- gas-phase reaction WCl3 → WCl2 + Cl: optB88-vdW//PBE0-D3(BJ) (remark: a ground state's spin is unsure) reaction enthalpy at 298 K 438.8 kJ/mol
- gas-phase reaction GeH3(NiPr2) → GeH4 + iPrN=CMe2: ωB97M(2)//PBE0-D3(BJ) (remark: not checked against measurements) reaction enthalpy at 298 K 57.4 kJ/mol
- the gas-phase insertion NbF5 + SiF2 → Nb(SiF3)F4: r2SCAN-D4//ωB97X-D3(BJ) (remark: the same calculation in ωB97M-V missed its lab check on transition metals' reaction enthalpies) enthalpy of reaction at 298 K -121.3 kJ/mol
- gas-phase reaction InH2(nPr) → InH + C3H8: ωB97M-V//PBE0-D3(BJ) (remark: not checked against measurements) reaction enthalpy at 298 K -21.8 kJ/mol, ΔG_rxn at 298 K and 1 bar -57 kJ/mol, ΔG_rxn at 500 K and 1 bar -82 kJ/mol, ΔG_rxn at 700 K and 1 bar -106 kJ/mol
- the gas-phase reaction Rh(C5Me5)(cod) + H2 → RhH(cod) + C5Me5H, cod: 1,5-cyclooctadiene: ωB97M-V//PBE0-D3(BJ) (remark: not checked against measurements) reaction enthalpy at 298 K 218.3 kJ/mol, ΔG_rxn at 298 K and 1 bar 194 kJ/mol, ΔG_rxn at 500 K and 1 bar 177 kJ/mol, ΔG_rxn at 700 K and 1 bar 161 kJ/mol
- the gas-phase reaction cyclo[C(CCH)CHCHCHCHCH] → cyclo[C(CCH)CHCCCHCH] + H2: CCSD(T)//PBE0-D3(BJ) (remark: not checked against measurements) reaction enthalpy at 298 K 381.7 kJ/mol
- the gas-phase reaction GaH2(OEt) → GaH2(OH) + C2H4: ωB97M(2)//PBE0-D3(BJ) (remark: not checked against measurements) reaction enthalpy at 298 K 54.8 kJ/mol
- gas-phase reaction cyclo[C(CH3)(SiH3)CHCHCHCH] → cyclo[C(SiH3)CHCHCHCH] + CH3: PBE0-D3(BJ) (remark: not checked against measurements) reaction enthalpy at 298 K 295.4 kJ/mol, entropy change of the reaction at 298 K and 1 bar 181 J/(mol K)
- ligand-exchange pathway from TaBr5 + AlH(CH3)2 to TaHBr4 + Al(CH3)2Br in the gas phase: PBE0-D3(BJ)//ωB97X-D3(BJ) (remark: not checked against measurements) enthalpy of reaction at 298 K -57.4 kJ/mol
- reaction of TaCl5 with SiHCl3 to form Ta(SiCl3)Cl4 and HCl in the gas phase: ωB97M-V//ωB97X-D3(BJ) (remark: not checked against measurements) enthalpy of reaction at 298 K 117.6 kJ/mol, ΔG_rxn (100 °C, 1 bar) 124.3 kJ/mol, ΔG_rxn (200 °C, 1 bar) 126.5 kJ/mol, ΔG_rxn (300 °C, 1 bar) 128.6 kJ/mol, ΔG_rxn (400 °C, 1 bar) 130.8 kJ/mol
- the gas-phase ligand exchange SiH(CH3)3 + BH3 → SiH2(CH3)2 + BH2CH3: r2SCAN-D4//ωB97X-D3(BJ) (remark: not checked against measurements) enthalpy of reaction at 298 K -13.8 kJ/mol
- the gas-phase abstraction Cu(acac)2 + H → Cu(CH3C(O)CHC(CH2)O)(acac) + H2, acac: acetylacetonate: PW6B95-D3(BJ)//ωB97X-D3(BJ) (remark: the same calculation in ωB97M-V missed its lab check on transition metals' reaction enthalpies) enthalpy of reaction at 298 K -42.9 kJ/mol
- gas-phase reaction SiI3OCH(CH2N(CH3)2)(CH3) → SiI3OCH(CH2NCH3)(CH3) + CH3: ωB97M(2)//PBE0-D3(BJ) (remark: not checked against measurements; a species has a lower, rearranged form) reaction enthalpy at 298 K 314.6 kJ/mol
- gas-phase proton-transfer reaction AlH(CH3)2 + N2H4 → Al(NH2NH)(CH3)2 + H2: PW6B95-D3(BJ)//ωB97X-D3(BJ) enthalpy of reaction at 298 K -90.4 kJ/mol
- gas-phase reaction SbH2(NEt2) → SbH3 + EtN=CHMe: ωB97M(2)//PBE0-D3(BJ) (remark: not checked against measurements) reaction enthalpy at 298 K 51.6 kJ/mol
- gas-phase reaction Sr(NEtMe)2 → Sr(NHMe)(NEtMe) + C2H4: CCSD(T)//PBE0-D3(BJ) (remark: not checked against measurements) reaction enthalpy at 298 K 87.4 kJ/mol
- gas-phase reaction GaMe2(OiPr) → GaHMe2 + Me2CO: ωB97M-V//PBE0-D3(BJ) (remark: not checked against measurements) reaction enthalpy at 298 K 116.4 kJ/mol, ΔG_rxn at 298 K and 1 bar 65 kJ/mol, ΔG_rxn at 500 K and 1 bar 30 kJ/mol, ΔG_rxn at 700 K and 1 bar -6 kJ/mol
- gas-phase reaction W(OEt)5 → W(OH)(OEt)4 + C2H4: PBE0-D3(BJ) (remark: not checked against measurements) reaction enthalpy at 298 K 72.9 kJ/mol, ΔrS(298 K, 1 bar) 158 J/(mol K)
- gas-phase proton-transfer reaction SiH3CH3 + HCl → SiH3Cl + CH4: PW6B95-D3(BJ)//ωB97X-D3(BJ) enthalpy of reaction at 298 K -94.7 kJ/mol
- gas-phase reaction cyclo[C(CH(CH3)2)CH2CH2C(CH3)CHCH] → cyclo[C(C(CH2)(CH3))CH2CH2C(CH3)CHCH] + H2: optB88-vdW//PBE0-D3(BJ) (remark: not checked against measurements) reaction enthalpy at 298 K 85.8 kJ/mol
- gas-phase reaction Ir(MeCp)(cod) → Ir(cyclo[CH2CH2CHCHCH2CHCHCH])(MeCp) + H, cod: 1,5-cyclooctadiene: optB88-vdW//PBE0-D3(BJ) (remark: not checked against measurements) reaction enthalpy at 298 K 367.6 kJ/mol
- gas-phase reaction InH2(SiMe3) → InH + SiHMe3: r2SCAN-D4//PBE0-D3(BJ) (remark: not checked against measurements) reaction enthalpy at 298 K 20.2 kJ/mol
- the gas-phase reaction BiBr3 + H2O → BiBr2(OH) + HBr: PBE0-D3(BJ) (remark: not checked against measurements) reaction enthalpy at 298 K 85.7 kJ/mol, ΔrS(298 K, 1 bar) 12 J/(mol K)
- gas-phase Si2H6 activation by IrCl(CO)3 through oxidative addition to yield Ir(SiH3)2Cl(CO)3: PBE0-D3(BJ)//ωB97X-D3(BJ) (remark: the same calculation in ωB97M-V missed its lab check on transition metals' reaction enthalpies) enthalpy of reaction at 298 K -96.4 kJ/mol